First-principles data

Crystal; Symmetry; Theory; Surface energy [J/m2]
Au3Y(112) surface; I4/mmm; r²SCAN; 0.8
1T-platinum disulphide(0001) surface; -; r2SCAN+rVV10; 0.2